First-principles data

Task: estimate the r2SCAN result for the (010) surface of Y5Rh2In4 (Pbam) (ending in In over Y).
Answer: work function 3.62 eV

Q: What does r2SCAN give for Cu1 Ni1 S2(021) surface (Cmc2₁) (top layer half a plane of S, then NiS)?
A: The work function is 5.54 eV.